## tetragonal W4C3 (I4/mmm, no. 139), phosphorus-for-carbon substitution (P_{C}) (site 2 of 2), 1 in 15
SG4 results
remark: doubtful: it includes the strain energy of another functional's geometry
substitution energy: 1.7 eV

## trigonal Zr3PtNi2Zn3 (P31m, no. 157), neutral vacancy on the zirconium sublattice (V_{Zr}), 27-atom cell, from the pure elements
r2SCAN+rVV10 results
defect formation energy: 2.5 eV

## rhombohedral Co3Zn (R-3m, no. 166), (10-10) surface, 5.1 Å film
HSE06 results
net moment: 1.4 μB/atom

## YSb4Te7 (P-3m1), neutral Te vacancy (site 1 of 4), 36-atom cell
r2SCAN+D3(BJ) results
density of states within about 0.4 eV of the Fermi level: 0.275 states/eV per atom